SrTi2O4 (Cmcm) (in the CaTi2O4 lattice) was studied in DFT (PBEsol), where its mean density of states in a window of roughly ±0.4 eV centred on EF equals 0.378 states/eV per atom.
CClN (P4/nmm) was studied in HSE06+D3, where its computed minimum direct band gap equals 7.577 eV.